formula  symmetry  theory  energy of mixing from SnGe3Se2S2 and SnPb3Se2S2 in the Pm structure [meV/atom]
SnPbGe2Se2S2  #1  DFT (PBEsol)  4.975